DFT results

| Formula | Space group | Theory | Overall proportion of VBM spin polarization along one axis from HSE06 [%] | HSE06 VBM valley splitting [meV] |
|---|---|---|---|---|
| Li₂GeSe₃ | Cmc2₁, no. 36 | HSE06 with spin-orbit coupling | 99 | 0.000 |